{"compound": "diffusion of nitrogen along the Σ3 (111)[1-10] symmetrical tilt grain boundary in face-centered cubic iridium", "method": "PBEsol", "remark": "the same calculation in r2SCAN missed its lab check", "[1-10] diffusion activation energy, migration plus any defect formation [eV]": 1.90, "[11-2] diffusion activation energy, migration plus any defect formation [eV]": 1.90, "activation energy difference relative to bulk diffusion, along the easiest direction [eV]": -0.20, "effective boundary activation energy with segregation, Q_gb + E_seg, minus the bulk activation energy (lowest-Q direction) [eV]": -0.29}
{"compound": "Ar diffusion along the coincidence interface of Rh(111) with Ti-terminated TiN(111)", "system": "matched at 16:13 surface cells, rotated by 13.9°, TiN strained by -0.4% and -0.4%", "method": "RPBE", "remark": "the same calculation in r2SCAN missed its lab check; an idealized interface", "[-101] diffusion activation energy, migration plus any defect formation [eV]": 2.31, "[1-21] diffusion activation energy, migration plus any defect formation [eV]": 2.31, "activation energy difference relative to bulk diffusion, along the easiest direction [eV]": -0.23, "effective boundary activation energy with segregation, Q_gb + E_seg, minus the bulk activation energy (lowest-Q direction) [eV]": -1.05}
{"compound": "W migration along the Σ9 (221)[1-10] symmetric tilt GB of bcc Mo", "method": "r²SCAN", "remark": "this method missed its lab check", "[1-10] diffusion activation energy, migration plus any defect formation [eV]": 1.72, "[11-4] diffusion activation energy, migration plus any defect formation [eV]": 2.83, "activation energy difference relative to bulk diffusion, along the easiest direction [eV]": -3.00, "effective boundary activation energy with segregation, Q_gb + E_seg, minus the bulk activation energy (lowest-Q direction) [eV]": -2.99}
{"compound": "grain-boundary diffusion of Mg along the (11-21)[1-100] symmetric tilt boundary of hcp Ru", "method": "r²SCAN", "remark": "this method missed its lab check", "[1-100] diffusion activation energy, migration plus any defect formation [eV]": 3.24, "[11-2-6] diffusion activation energy, migration plus any defect formation [eV]": 3.24, "activation energy difference relative to bulk diffusion, along the easiest direction [eV]": -1.66, "effective boundary activation energy with segregation, Q_gb + E_seg, minus the bulk activation energy (lowest-Q direction) [eV]": -2.27}
{"compound": "Au diffusion along the coincidence interface of Ir(111) with O-terminated α-quartz SiO2(0001)", "system": "matched at 13:4 surface cells, rotated by 13.9°, SiO2 strained by -0.4% and -0.4%", "method": "r²SCAN", "remark": "this method missed its lab check; an idealized interface; may depend on the cell's width", "[-101] diffusion activation energy, migration plus any defect formation [eV]": 2.60, "[1-21] diffusion activation energy, migration plus any defect formation [eV]": 2.60, "activation energy difference relative to bulk diffusion, along the easiest direction [eV]": -1.36, "effective boundary activation energy with segregation, Q_gb + E_seg, minus the bulk activation energy (lowest-Q direction) [eV]": -2.92}
{"compound": "H diffusion along the coincidence interface of Mo(110) with Si-terminated 3C-SiC(111)", "system": "matched at 6:5 surface cells, rotated by 19.5°, SiC strained by 2.3% and 0.2%", "method": "r²SCAN", "remark": "this method missed its lab check; an idealized interface", "[-111] diffusion activation energy, migration plus any defect formation [eV]": 0.49, "[1-12] diffusion activation energy, migration plus any defect formation [eV]": 0.49, "activation energy difference relative to bulk diffusion, along the easiest direction [eV]": 0.32, "effective boundary activation energy with segregation, Q_gb + E_seg, minus the bulk activation energy (lowest-Q direction) [eV]": -0.43}
{"compound": "Nb lattice diffusion in face-centred cubic Rh", "method": "PBEsol", "remark": "the same calculation in r2SCAN missed its lab check", "sum of migration energy and any defect formation energy [eV]": 4.03}
{"compound": "Mg diffusion along the Cu(111)/N-terminated WC-type TaN(0001) coincidence interface", "system": "matched at 4:3 surface cells, rotated by 30°, TaN strained by -0.6% and -0.6%", "method": "RPBE", "remark": "the same calculation in r2SCAN missed its lab check; an idealized interface", "[-101] diffusion activation energy, migration plus any defect formation [eV]": 0.88, "[1-21] diffusion activation energy, migration plus any defect formation [eV]": 0.88, "activation energy difference relative to bulk diffusion, along the easiest direction [eV]": -0.66, "effective boundary activation energy with segregation, Q_gb + E_seg, minus the bulk activation energy (lowest-Q direction) [eV]": -1.77}
{"compound": "Cl diffusion along the bcc W Σ3[1-10](112) STGB", "method": "r²SCAN", "remark": "this method missed its lab check; metastable, as the host can rebuild around the defect", "[1-10] diffusion activation energy, migration plus any defect formation [eV]": 3.42, "[11-1] diffusion activation energy, migration plus any defect formation [eV]": 3.33}
{"compound": "diffusion of chlorine along the Σ3 (112)[1-10] symmetrical tilt grain boundary in face-centered cubic copper", "method": "RPBE", "remark": "the same calculation in r2SCAN missed its lab check", "[11-1] diffusion activation energy, migration plus any defect formation [eV]": 1.15}
{"compound": "Al diffusion along the coincidence interface of Cu(001) with TiN(001)", "system": "matched at 13:9 surface cells, rotated by 33.7°, TiN strained by 1.5% and 1.5%", "method": "RPBE", "remark": "the same calculation in r2SCAN missed its lab check; an idealized interface", "[110] diffusion activation energy, migration plus any defect formation [eV]": 1.17, "[-110] diffusion activation energy, migration plus any defect formation [eV]": 1.17, "activation energy difference relative to bulk diffusion, along the easiest direction [eV]": -0.47, "effective boundary activation energy with segregation, Q_gb + E_seg, minus the bulk activation energy (lowest-Q direction) [eV]": -0.63}
{"compound": "Ta self-diffusion along the Σ3 (112)[1-10] symmetric tilt grain boundary in bcc Ta", "method": "RPBE", "remark": "the same calculation in r2SCAN missed its lab check", "[1-10] diffusion activation energy, migration plus any defect formation [eV]": 3.21, "[11-1] diffusion activation energy, migration plus any defect formation [eV]": 2.89, "activation energy difference relative to bulk diffusion, along the easiest direction [eV]": -0.69}
{"compound": "P diffusion along the coincidence interface of Cu(111) with bcc Ta(110)", "system": "matched at 14:10 surface cells, rotated by 10.2°, Ta strained by 3.1% and -2.7%", "method": "RPBE", "remark": "the same calculation in r2SCAN missed its lab check; an idealized interface", "[-101] diffusion activation energy, migration plus any defect formation [eV]": 1.70, "[1-21] diffusion activation energy, migration plus any defect formation [eV]": 1.70, "activation energy difference relative to bulk diffusion, along the easiest direction [eV]": 0.41, "effective boundary activation energy with segregation, Q_gb + E_seg, minus the bulk activation energy (lowest-Q direction) [eV]": -0.81}
{"compound": "H diffusion along the coincidence interface of Ru(0001) with β-Si3N4(0001)", "system": "matched at 25:3 surface cells, rotated by 30°, Si3N4 strained by 2.6% and 2.6%", "method": "RPBE", "remark": "the same calculation in r2SCAN missed its lab check; an idealized interface", "[2-1-10] diffusion activation energy, migration plus any defect formation [eV]": 0.85, "[01-10] diffusion activation energy, migration plus any defect formation [eV]": 0.85, "activation energy difference relative to bulk diffusion, along the easiest direction [eV]": 0.35, "effective boundary activation energy with segregation, Q_gb + E_seg, minus the bulk activation energy (lowest-Q direction) [eV]": -0.27}
{"compound": "H diffusion along the coincidence interface of Ir(111) with two sheets of graphene", "system": "matched at 13:16 surface cells, rotated by 13.9°, graphene strained by -0.5% and -0.5%", "method": "rev-vdW-DF2", "remark": "the same calculation in r2SCAN missed its lab check; an idealized interface", "[-101] diffusion activation energy, migration plus any defect formation [eV]": 0.06, "[1-21] diffusion activation energy, migration plus any defect formation [eV]": 0.06, "activation energy difference relative to bulk diffusion, along the easiest direction [eV]": -0.25, "effective boundary activation energy with segregation, Q_gb + E_seg, minus the bulk activation energy (lowest-Q direction) [eV]": -1.63}
{"compound": "W diffusion along the coincidence interface of Ru(0001) with Si-terminated 3C-SiC(111)", "system": "matched at 4:3 surface cells, rotated by 30°, SiC strained by 1.4% and 1.4%", "method": "PBEsol", "remark": "the same calculation in r2SCAN missed its lab check; an idealized interface", "[2-1-10] diffusion activation energy, migration plus any defect formation [eV]": 4.59, "[01-10] diffusion activation energy, migration plus any defect formation [eV]": 4.59, "activation energy difference relative to bulk diffusion, along the easiest direction [eV]": -0.97, "effective boundary activation energy with segregation, Q_gb + E_seg, minus the bulk activation energy (lowest-Q direction) [eV]": -1.35}
{"compound": "interfacial diffusion of Ti along the N-terminated Ir(111)–TiN(111) coincidence boundary", "system": "matched at 16:13 surface cells, rotated by 13.9°, TiN strained by 0.8% and 0.8%", "method": "r²SCAN", "remark": "this method missed its lab check; an idealized interface", "[-101] diffusion activation energy, migration plus any defect formation [eV]": 2.36, "[1-21] diffusion activation energy, migration plus any defect formation [eV]": 2.36, "activation energy difference relative to bulk diffusion, along the easiest direction [eV]": -2.08, "effective boundary activation energy with segregation, Q_gb + E_seg, minus the bulk activation energy (lowest-Q direction) [eV]": -3.44}
{"compound": "O diffusion along the metastable form of the coincidence interface of Mo(110) with two sheets of graphene", "system": "matched at 16:22 surface cells, rotated by 6.2°, graphene strained by -0.1% and -2.6%", "method": "rev-vdW-DF2", "remark": "the same calculation in r2SCAN missed its lab check; an idealized interface; some host atoms leave their sites in the lowest form; the clean interface may be only metastable", "[-111] diffusion activation energy, migration plus any defect formation [eV]": 1.77, "[1-12] diffusion activation energy, migration plus any defect formation [eV]": 1.77}
{"compound": "Cu diffusion along the coincidence interface of Rh(111) with O-terminated α-quartz SiO2(0001)", "system": "matched at 13:4 surface cells, rotated by 13.9°, SiO2 strained by -1.5% and -1.5%", "method": "RPBE", "remark": "the same calculation in r2SCAN missed its lab check; an idealized interface", "[-101] diffusion activation energy, migration plus any defect formation [eV]": 1.54, "[1-21] diffusion activation energy, migration plus any defect formation [eV]": 1.54, "activation energy difference relative to bulk diffusion, along the easiest direction [eV]": -1.67, "effective boundary activation energy with segregation, Q_gb + E_seg, minus the bulk activation energy (lowest-Q direction) [eV]": -2.30}
{"compound": "Ag diffusion along the Si-terminated 3C-SiC(111)/Cu(111) coincidence interface", "system": "matched at 13:9 surface cells, rotated by 13.9°, SiC strained by -1.4% and -1.4%", "method": "RPBE", "remark": "the same calculation in r2SCAN missed its lab check; an idealized interface", "[-101] diffusion activation energy, migration plus any defect formation [eV]": 1.38, "[1-21] diffusion activation energy, migration plus any defect formation [eV]": 1.38, "activation energy difference relative to bulk diffusion, along the easiest direction [eV]": -0.18, "effective boundary activation energy with segregation, Q_gb + E_seg, minus the bulk activation energy (lowest-Q direction) [eV]": -0.30}